Computed values

As5 La6 Se1 (010) surface (No. 12), La₂As₂ termination above La₂As₂ and, on the other side, La₂AsSe termination above La₂As₂
functional: r2SCAN+rVV10
surface energy γ̄ (mean of top and bottom surfaces): 1.31 J/m^2
mean direction-averaged surface stress (tensile positive): 0.9 N/m